{"formula": "hydroxylated α-cristobalite SiO2(101) (single silanols, 4.9 OH/nm²)", "case": "Si atom (in C2H7Si; bonded to H and 2 C, and to O of the surface) of the adsorbed product of the step O-SiMe2(NMe2)* → O-SiHMe2* + MeN=CH2 (earlier: SiMe2(NMe2)2 binds at O-H and loses NMe2 as HNMe2), adsorption density 0.61 nm⁻²", "xc": "r²SCAN on r²SCAN+rVV10 geometries", "remark": "the product may have lower forms", "initial-state Bader charge of Si (no core hole) [e]": 2.87, "Bader charge of Si with the core hole (hole charge included) [e]": 2.23, "ΔN_Bader of the adsorbate (core-hole state minus ground state, overestimates charge transfer)": 0.21}
{"formula": "Si(100)-(2×1) with two H atoms per dimer, one at each end", "case": "surface Si atom (bonded to 3 Si, and to Mg of the adsorbate; 0.1 Å above the adsorbate-free surface's top heavy atom) beside the adsorbed product of the step Si-H* + MgCp2 → Si-Mg(C5H5)* + CpH, adsorption density 0.85 nm⁻²", "xc": "r²SCAN on r²SCAN+rVV10 geometries", "remark": "the product may have lower forms", "initial-state Bader charge of Si (no core hole) [e]": -0.46, "Bader charge of Si with the core hole (hole charge included) [e]": -1.53}